Simulation summary

Crystal & Space group & Case & Method & Result \\
\hline
Nb₈Ge(010) & Fmmm, orthorhombic & 9.7 Å film & r2SCAN+rVV10 & density of states within about 0.2 eV of the Fermi level 0.983 states/eV per atom \\
ScHCl & R3̄m, rhombohedral & two-dimensional crystal, 3 layers & HSE06+D3(BJ) & density of states within about 0.2 eV of the Fermi level 0.156 states/eV per atom \\
HfPt₂ & - & slab model of the (101) surface, about 13 Å thick ({301} on the underlying tetragonal axes), with Cu for the outermost Pt & HISS+SOC & density of states within about 0.2 eV of the Fermi level 0.343 states/eV per atom \\
MgSn₅ & P6̄2m, hexagonal & - & PBEsol & density of states within about 0.2 eV of the Fermi level 0.519 states/eV per atom \\
FeCo3Pd3 & Imm2 & (010) surface, 5.3 Å film & PBEsol & density of states within about 0.2 eV of the Fermi level 1.319 states/eV per atom; spin polarisation near the Fermi level -70.51 %; largest spin moment on one atom 3.007 μB \\
Zr₂TiZn₃ & P4/mmm, tetragonal & - & LDA & density of states within about 0.2 eV of the Fermi level 0.350 states/eV per atom \\
Ti3TaAl2C2 & P3m1 & (11-20) surface, 7.6 Å film & PBEsol & density of states within about 0.2 eV of the Fermi level 0.695 states/eV per atom \\
Ti₆Ga₂C(111) & Fm3̄m, cubic & 4.7 Å film & PBEsol & density of states within about 0.2 eV of the Fermi level 1.064 states/eV per atom; spin polarisation near the Fermi level 18.34 %; largest spin moment on one atom 0.508 μB \\